We ran HSE06 hybrid DFT on an O vacancy with Mg in place of Hf beside it near the interface of monoclinic HfO2(001) on amorphous SiO2 (z = 0.2 Å into m-HfO<sub>2</sub>, with z = 0 at interface 1) (remark: one site in one model; the defect moves or rebonds away from this site; a nearby site is lower; a lower state of another sort isn't counted; involves a charge at which the stack's own anions bond to each other; this method missed its lab check) and found that its thermodynamic transition level ε(+2/0) referenced to the valence band maximum of monoclinic HfO<sub>2</sub> is 1.97 eV.